Computed values

Task: estimate the rev-vdW-DF2 result for monolayer ZrSe2 on a polar monolayer of α-In2Se3-type Ga2Se3 (1×1 on 1×1 cells, the polar layer strained to fit, as the polar layer's dipole switches from away from ZrSe2 to toward it) (remark: not checked against measurements; rough, as the gap is nearly or fully closed).
Answer: change in energy 0.66 meV/Å², change in the valence band offset (ZrSe2's edge minus the polar layer's) -0.731 eV and change in the mean electrostatic potential at ZrSe2's atoms relative to the polar layer's 0.737 V